Calculated properties

We ran PET-MAD-S 1.6 (machine-learned potential) on a neutral Hf vacancy defect (Vac_{Hf}) (3-fold site) in HfWN2 in P3 (36-atom cell, μ_i = μ_i(pure element)) and found that its E_f is 4.53 eV.

When the (100) LiP5 surface in Pna2_1 (10.5 Å slab) is calculated with PBE, the surface energy is 0.63 J/m².

We ran RPBE on the (110) zinc-blende boron antimonide surface (9.2 Å slab) and found that its electron affinity (EA) is 4.25 eV.

When ZnSe (cubic, F-43m) is measured, the electron affinity is 4.09 eV. We ran r2SCAN on the (10-10) 4H-zinc monoselenide surface in P6_3mc (10.3 Å slab) and found that its electron affinity (EA) is 3.89 eV.

We ran PBE on an Au substitutional (Au_{Rh}) in elemental rhodium (1-in-27 replacement) and found that its average DOS within approximately ±0.4 eV of the Fermi level is 1.346 states/eV per atom.

When As substituting for Si (next to 6 Co, 1 Rh and 6 Si) in RhCo3Si4 in R3 (1 in 16) is calculated with PBEsol (remark: doubtful: it includes the strain energy of another functional's geometry), the energy of substitution is 1.41 eV.

We ran PBEsol on an In substitutional on Si (In_{Si}) in Mg2TiSiO6 in R3 (1-in-4 replacement) and found that its lattice parameter along the a axis is 4.988 Å, its cell parameter along the c axis is 13.78 Å, its average distance from the dopant site to its 6 nearest neighbors is 2.127 Å and its atomic volume change ΔΩ/Ω_0 is 4.342 %.

We ran PBEsol on a Ge substitutional on Si (Ge_{Si}) in B27 titanium monosilicide (25% Ge-doped) and found that its average DOS within approximately ±0.4 eV of the Fermi level is 0.430 states/eV per atom.

We ran SevenNet-l3i5 (machine-learned potential) on the (11-20) GeSiCSn surface in R3m (7.5 Å slab) and found that its surface energy is 0.90 J/m².

When the (100) TaW surface in Cmmm (8.0 Å slab) is calculated with r2SCAN, the surface energy is 3.62 J/m².

When the (100) Cd3STe2 surface in I-4m2 (4.5 Å slab) is calculated with PBE, the calculated min. direct gap is 1.597 eV.

We ran r²SCAN+D3(BJ)-ATM on a 2D sheet of ordered WS1.5Se0.5 in C2/m (number of layers: 2) and found that its calculated E_g is 1.56 eV.

We ran PBEsol on Ni substituting for Mn in MnSb in P63/mmc (1 in 16) and found that its energy of substitution is -0.53 eV.

Experimentally, LiPb (Pm-3m) has a formation enthalpy of -61.2 kJ/mol, or -0.317 eV/atom (β-brass type, 298 K). When beta-LiPb is calculated with r2SCAN (remark: doubtful: it includes the strain energy of another functional's geometry), the ΔH_f is -0.33 eV atom⁻¹.

We ran revPBE on the (001) rock-salt lutetium monobismuthide surface in Fm-3m (12.4 Å slab) and found that its average DOS within approximately ±0.2 eV of the Fermi level is 0.135 states/eV per atom.

We ran PBEsol on a Ge substitutional on Ga (Ge_{Ga}) (site 1 of 3) in ordered Al0.5Ga0.5As in Cm (16.7% Ge-doped) and found that its lattice parameter along the a axis is 14.90 Å, its lattice constant b is 4.048 Å, its cell parameter along the c axis is 9.560 Å, its average distance from the dopant site to its 4 nearest neighbors is 2.510 Å and its atomic volume change ΔΩ/Ω_0 is 0.622 %.

When a neutral O interstitial in LaRu3C2 in P6/mmm (36-atom cell) is calculated with PBE, the average DOS within approximately ±0.4 eV of the Fermi level is 0.384 states/eV per atom.

When the neutral In self-interstitial (In_{i}) in ordered In0.5Ga1.5O3 in R3 (40-atom cell, μ_i = μ_i(pure element)) is calculated with PBEsol, the E_f is 6.54 eV.

When a neutral Ti vacancy (site 2 of 4) in Ti8Si7Ge in P2/m (32-atom cell) is calculated with LDA, the average DOS within approximately ±0.4 eV of the Fermi level is 0.643 states/eV per atom.

We ran HSE06 on MgSn3O4 in Pmm2 and found that its calculated min. direct gap is 2.457 eV.

We ran SCAN on ordered Cs0.25K0.5Na0.25 in P4/mmm (remark: doubtful: it includes the strain energy of another functional's geometry) and found that its ΔH_f is 0.03 eV atom⁻¹.

We ran HSEsol on the (11-20) Zn3S2Se surface in P3m1 (7.7 Å slab) and found that its IP is 6.65 eV.

When a neutral Ag vacancy defect (Vac_{Ag}) in Li3Ag in Fm-3m (silver-rich, 32 atoms/cell) is calculated with MACE-MPA-0 (machine-learned potential), the E_f is 0.99 eV.

When Sc2GaPO7 in Cm is calculated with PBEsol, the average electron effective mass is 2.62 m0.

We ran RPBE on the (100) hafnium silicon telluride surface in P4/nmm (9.1 Å slab) and found that its average DOS within approximately ±0.2 eV of the Fermi level is 0.547 states/eV per atom.

We ran LDA on the (010) surface of B3AlP2As2 in Cm (6.8 Å film) and found that its electron affinity (EA) is 4.92 eV.

We ran LDA on Zn5S3Se2 in R3m (remark: doubtful: it includes the strain energy of another functional's geometry) and found that its ΔH_f is -0.79 eV atom⁻¹.

We ran PBEsol on the (0001) MgNi4S6 surface in R-3 (5.3 Å slab) and found that its average nearest-neighbor distance is 2.254 Å, its slab thickness between the outermost nuclei is 4.439 Å and its closest atom–atom distance is 2.219 Å.

When Cs2SnBr3Cl3 in Fmm2 is calculated with LDA (remark: doubtful), the harmonic mean of the directional hole effective masses is 0.871 m0.

When the (001) bcc elemental iron surface (5.7 Å slab) is calculated with r2SCAN, the average DOS within approximately ±0.2 eV of the Fermi level is 0.974 states/eV per atom, the spin polarization near E_F is -70.26 % and the largest local magnetic moment (spin contribution) is 3.188 μB.

When Fe substituting for Ga (site 1 of 4) in Ga4Te3S in P3m1 (under -2% of biaxial strain in the (0001) plane, 1 in 16) is calculated with LDA (remark: doubtful: the moment doesn't fit the electron count, so bands are partly filled on this k-mesh), the net spin magnetisation per cell is 4.08 μB and the largest local magnetic moment (spin contribution) is 3.373 μB.

We ran optB88-vdW on the (10-10) TaMoN2 surface in P-3m1 (7.5 Å slab) and found that its electron work function is 4.62 eV.